Simulation summary

crystal & case & theory & remark & result \\
\hline
Al(CH$_3$)$_3$Br(a) + MoO$_2$Br(a) → Al(CH$_3$)$_2$Br(a) + MoO$_2$(CH$_3$)Br(a) on a Mo(110) surface & - & rev-vdW-DF2 & this method missed its lab check; an adsorbate has partly split; a pose with a barely broken bond is lower; the path may rise further; only an estimate, as no saddle converged; a reactant or product has no intact minimum; further bonds break past the saddle & transition-state energy relative to the separately adsorbed reactants 0.98 eV \\
unmodified Cu$_2$O (111) surface & ordered monolayer of the carboxylic acid C12H24O3 (R-COOH → RCOO* + H*, R = 11-hydroxyundecyl, H* on a surface anion), surface density 3.23 molecules per nm², 1 in each cell & BEEF-vdW on rev-vdW-DF2 geometries & this kind of calculation missed its lab check; such changes were mostly too negative; a non-stoichiometric surface may be more stable; protons moved, so the layer isn't quite the equation's product; includes a rearrangement of the surface & work function change upon coating (vacuum level shift, no band bending) -1.05 eV \\